Crystal & Case & Functional & Remark & Dissociation energy D_0 [eV] \\
\hline
gas-phase dissociation Rh(thd)(CO)2⁺ → Rh(CO)2⁺ + thd & thd: 2,2,6,6-tetramethyl-3,5-heptanedionato & ωB97M-V//ωB97X-D3(BJ) & not checked against measurements; a ground state's spin is unsure & 4.05 \\